Computed values

* wurtzite Al0.67Sc0.33N with P on 2.08% of the anion sites, stress-free, one quasi-random Al32Sc16PN47 cell: r2SCAN+rVV10 effective coordination number of phosphorus 4.1, mean bond length of phosphorus atoms 2.327 Å